LaRuSn3(100) slab (I4mm, tetragonal), film thickness 7.1 Å / PBEsol / workfunction: 4.12 eV
AuMg3Pd2Y3(10-10) slab (P-62m, hexagonal), film thickness 6.4 Å / HSE06 / workfunction: 3.06 eV
BiPd4Pt4(100) slab (I4/mmm, tetragonal), film thickness 8.5 Å / PBEsol / workfunction: 4.88 eV
AlAuC2V4(11-20) slab (P-6m2, hexagonal), film thickness 5.8 Å / EV93 / workfunction: 3.58 eV